DFT results

With HSE06 hybrid DFT, we obtain for O2 at an selenium site in freestanding monolayer 2H-WSe2 (remark: a lower bound, as the guest's own compounds aren't counted; not checked against measurements) a neutral-state formation energy, W-rich, relative to O2 gas for O of -2.23 eV and a neutral-state formation energy, Se-rich, relative to O2 gas for O of -1.26 eV.